TASK predicts that triclinic Cd$_4$ZnS$_4$Se (P1) has a calculated smallest valence-to-conduction band gap at the same k-point of 2.535 eV.
DD-r2SCANH predicts that K2TaNbO6 (Cm) has a calculated smallest valence-to-conduction band gap at the same k-point of 4.436 eV.